First-principles data

We ran RPBE on rescaled rev-vdW-DF2 geometries on the Cu(100) slab with a single Ag-for-Cu substitution at 3.6 Å depth (remark: the same calculation in rev-vdW-DF2 missed its lab check on pure metals) and found that its Ag_Cu defect formation energy with chemical potentials from solid Ag and solid Cu is 0.42 eV and its segregation energy relative to the equivalent site 5.4 Å below the surface (negative if this site is favored) is 0.00 eV.

When the gas-phase reaction GaH2Me → GaH + CH4 is calculated with PBE0-D3(BJ) (remark: not checked against measurements), the ΔH_298K for the reaction is 50.7 kJ mol⁻¹ and the reaction entropy ΔS<sub>r</sub> (298 K, 1 bar) is 116 J/(mol K).

When one Rh atom on free-standing monolayer h-BN with a six-atom hole (one ring) whose 6 rim atoms each carry one H is calculated with HSE06+rVV10 on r2SCAN+rVV10 geometries (remark: the same calculation in r2SCAN+rVV10 missed its lab check), the binding strength at the deepest site, measured from the isolated atom (positive if bound) is 1.70 eV, the E<sub>TS</sub> − E<sub>free</sub> atom for penetration through the sheet is -1.02 eV, the ΔE<sub>min</sub> (ref. adatom on pristine sheet) is -0.75 eV and the E<sub>TS</sub> for penetration vs. adatom on the pristine sheet is -0.06 eV.

We ran transition-state theory on rev-vdW-DF2//r2SCAN+rVV10 (no better than guessing on published processes) on the initial uptake of tricarbonyl(trimethylenemethane)ruthenium after the inhibitor bis(dimethylamino)dimethylsilane (100 Pa; a layer with a one-molecule gap in each cell wherever it stays, which leaves SiOCH with none) on clean Mo(110) vs. SiOCH modelled as methylated a-SiO<sub>2</sub> with 2.8 Si-CH<sub>3</sub>/nm² and 1.4 OH/nm² (precursor partial pressure 10 Pa) (remark: this method missed its lab check on sticking probabilities; first steps on ideal surfaces, not a film's selectivity; one patch of a glass that a learned potential made; the slab may have a lower form; this approach missed its lab check on selectivity; uptake on Mo(110) may be too high; uptake on SiOCH may be too low) and found that its log10 of the uptake rate ratio of Mo(110) to SiOCH at 150 °C is 11.3.

We ran detailed balance with unit sticking on r2SCAN+rVV10//rev-vdW-DF2 on CpH on the Al/Rh-terminated RhAl(110) surface (remark: the same calculation in rev-vdW-DF2 missed its lab check on binding energies) and found that its log10 of the thermal desorption rate constant k<sub>des</sub> in s⁻¹ at 200 °C is -1.8, its log10 of the thermal desorption rate constant k<sub>des</sub> in s⁻¹ at 300 °C is 1.6 and its log10 of the thermal desorption rate constant k<sub>des</sub> in s⁻¹ at 400 °C is 4.0.

When a Zn atom (bonded to 4 O; 3.04 Å from the defect) at an O vacancy (charge +2; the missing O was bonded to 1 Ga and 2 Zn; nearest metals Ga at 2.0 Å, Ga at 3.0 Å, Zn at 3.0 Å, Zn at 3.0 Å and Ga at 3.1 Å) in InGaZnO<sub>4</sub> (amorphous, quench rate = 270 K/ps) is calculated with r2SCAN meta-GGA (remark: not checked against measurements; a learned potential made the glass; includes a lasting rearrangement of the glass; without the cell's charged background, about 0.2 eV higher per unit of positive charge; with the core hole its sign may differ), the Zn 1s XPS binding energy shift (initial-state approximation) referenced to the mean of all Zn sites in the defect-free film is 0.12 eV and the initial-state Zn 1s core-level binding energy shift relative to the same atom in the defect-free structure is 0.32 eV.

When Si substituting for Ni at the coincidence interface of NiAl(110) with Ru(0001) (one solute atom per 0.93 nm², matched at 8:15 surface cells, rotated by 30°, Ru strained by -0.2% and -2.2%) is calculated with RPBE (remark: not checked against measurements; an idealized interface, with no sites tried inside the Ru), the energy change on moving the solute from a substitutional site in bulk NiAl to the most stable segregation site is -1.85 eV.

We ran ωB97M-V/C-PCM//B3LYP-D4 on the aqueous cleavage of the B-F bond of [B(OH)3-F]⁻ by acid hydrolysis with H3O⁺ (3 further explicit waters, etchant at 1 mol/L, dissociative path) (remark: this method missed its lab check) and found that its Gibbs free energy of the reactant complex relative to the separated reactants at 25 °C is -37.0 kJ mol⁻¹, its Gibbs energy of the first transition state relative to the separated reactants (B-F breaks and H transfer, 25 °C) is 7.8 kJ/mol, its G<sub>rel</sub> of the intermediate (bond cleaved without replacement, T = 25 °C, isolated reactants as zero) is -36.5 kJ mol⁻¹, its ΔG(TS2, B–O formation + H transfer) vs. separated reactants at 25 °C is -3.5 kJ mol⁻¹ and its free energy of the product complex with respect to the isolated reactants at 25 °C is -6.6 kJ mol⁻¹.

When substitutional F (F<sub>Si</sub>) in Si (q = 0, S = 1/2, F displaced from the lattice site, akin to an interstitial–vacancy complex) is calculated with r2SCAN + T-matrix (remark: not checked against measurements; leaves out scattering by the defect's spin or reorientation; rough, as its spin state depends on the k-points; rough, as an atom is too loosely held to be harmonic), the phonon frequency at the scattering resonance is 2.1 THz.

We ran rev-vdW-DF2//r2SCAN+rVV10 on the reaction O-H* + GeCl4 → O-GeCl3* + HCl on amorphous SiO2 with 4.1 OH per nm² (1.45 nm² cell) (remark: r2SCAN+rVV10 missed its lab check on barriers; a higher saddle may lie on the way; one patch of a glass that a learned potential made; the slab has a lower form) and found that its apparent activation energy relative to the separated reactants is 0.47 eV.

We ran r2SCAN-D4/SMD//B3LYP-D4 on the oxidation of the Si–Sn bond in the SiGeSn cluster model Si(OH)<sub>3</sub>-SnH<sub>3</sub> by HO<sub>2</sub>⁻ in water (explicit solvation by 3 extra waters, 1 molar etchant, oxidation in more than one elementary step) (remark: this method missed its lab check; the change with temperature is unreliable) and found that its decadic logarithm of the Eyring–Polanyi rate per bond in s⁻¹ at 80 °C with etchant at 1 mol dm⁻³ is 7.0.

When the aqueous conversion of [WO2(C3H2O4)(OH)(H2O)]⁻ (octahedral, singlet, ligand bound by 2 carboxyl O) to [WO2(C3H3O4)(OH)2(H2O)]⁻ (octahedral, singlet, ligand bound by 1 carboxyl O, protonated at carboxyl O) (balanced by liquid water; ligand, in any protonation state: malonate) is calculated with ωB97M-V/SMD//B3LYP-D4 with 12 explicit outer waters and a learned potential's vibrations (remark: not checked against measurements; unsure by about 10 kJ/mol), the standard-state Gibbs free energy change (25 °C) is 24.0 kJ mol⁻¹.

When an In atom (neighbours O at 2.07, 2.11, 2.15 and 2.22 Å; nearest metal In at 3.12 Å; 2.15 Å from the defect) with the most spin in its sphere at an O vacancy (charge +1; the missing O was bonded to 2 In and 2 Zn; nearest metals In at 2.1 Å, Zn at 2.2 Å, In at 2.3 Å, Zn at 2.5 Å and Zn at 3.5 Å) in In-Ga-Zn oxide (amorphous, 2:1:1 metal atomic ratio) is calculated with LAK on r2SCAN geometries (remark: a learned potential made the glass; it may ionize in a larger cell; this form is never the stable one in HSE06), the s-channel spin population in the atom's projector augmented-wave sphere is 0.058 electrons, the p-orbital spin population in the atom's PAW sphere is 0.038 electrons and the n<sub>d</sub>↑ − n<sub>d</sub>↓ in the atom's PAW sphere is 0.009 electrons.

When substitutional O on the Si site 3.1 Å below the Ni-terminated δ-Ni<sub>2</sub>Si(100) surface (unit cell with b < a < c, O leaves the site during geometry optimization) is calculated with rev-vdW-DF2 (remark: this method missed its lab check on pure metals; the clean slab may be magnetic), the ΔE for host + H<sub>2</sub>O(g) → host with O replacing one Si + H<sub>2</sub>(g) + Si(s) is 3.78 eV.

When single Ti atom on freestanding monolayer h-BN with one N vacancy (landing site for approach from below) is calculated with r2SCAN+rVV10, the Ti Bader charge is 0.87 e, the Ti magnetic moment (Hirshfeld) is 0.63 Bohr magnetons, the net spin magnetization is 1 Bohr magnetons and the minimum Ti–B distance is 2.16 Å.

We ran RPBE on the Σ9 (114)[1-10] symmetric tilt grain boundary in rock-salt ZrN (remark: not checked against measurements) and found that its GB energy is 2.114 J/m².